Simulation summary

0.25 ML O(hcp)/Ru(0001)-(2×2), surface Ru atom (bonded to 9 Ru, and to F of the adsorbate; 1.2 Å below the adsorbate-free surface's top heavy atom) beside intact adsorbed BF3, θ = 0.99 nm⁻² by PBEsol ΔSCF on r2SCAN+rVV10 geometries (remark: its lab check passed, but had no case like this) => core-level Ru 3d5/2 binding energy (from the Fermi level, calibrated to one measured line) 279.71 eV, core-level Ru 3d5/2 binding-energy shift (relative to the substrate's own line) -0.28 eV